First-principles data

Within DFT-r2SCAN, a substitutional Bi impurity at the Si site (BiSi) in molybdenum disilicide (space group I4/mmm) (chemical-potential range limited by precipitation of the pure elements or by vacancies forming spontaneously, without other compounds as competing phases) (remark: not checked against measurements; may not be converged with the cell's size) is found to have a solution energy (Mo-rich, Bi from bulk Bi) of 3.40 eV and a solution energy (Si-rich, Bi from bulk Bi) of 4.10 eV.
Nb on Si's site in Ti5Si3 (space group P63/mcm) was studied in PBEsol on r2SCAN geometries (remark: not checked against measurements), where its solution energy (against bulk Nb and bulk Si) equals 3.62 eV.
Within DFT-r2SCAN, In on N's site in NbN (space group P-6m2) (rich limits set by the pure elements or spontaneous vacancies, ignoring other compounds) (remark: not checked against measurements) is found to have a solution energy (Nb-rich, In from bulk In) of 10.00 eV and a solution energy (N-rich, In from bulk In) of 12.65 eV.
Within r2SCAN+rVV10 on r2SCAN geometries, one Rh interstitial in carbon-doped oxide (SiCOH) with a methyl-to-Si ratio of 1/3 (total charge +2, EF halfway between the band edges, sample mean over cells with the metal at each cell's lowest-energy site) (remark: not checked against measurements; the glass is a bond-switching model) is found to have a solution energy (against bulk Rh) of 6.38 eV and a solution energy (against a free Rh atom) of 0.60 eV.
Within optB86b-vdW on r2SCAN geometries, interstitial Na in WN (space group Pm-3m) (remark: not checked against measurements) is found to have a solution energy (against bulk Na) of 0.64 eV.
Within RPBE on r2SCAN geometries, Mg on Zr's site in ZrN (space group Fm-3m) (remark: not checked against measurements) is found to have a solution energy (against bulk Mg and bulk Zr) of 1.24 eV.
an extra Na atom in amorphous Ta4N (relaxed from the largest voids, mean over sites) was studied in DFT-r2SCAN (remark: not checked against measurements; a learned potential made the glass), where its solution energy (against bulk Na) equals 2.49 eV.
Within RPBE on r2SCAN geometries, a substitutional Rh impurity at the Ta site (RhTa) in tantalum nitride (space group P6̄m2) (chemical-potential range limited by precipitation of the pure elements or by vacancies forming spontaneously, without other compounds as competing phases) (remark: not checked against measurements) is found to have a solution energy (Ta-rich, Rh from bulk Rh) of 3.35 eV and a solution energy (N-rich, Rh from bulk Rh) of 1.46 eV.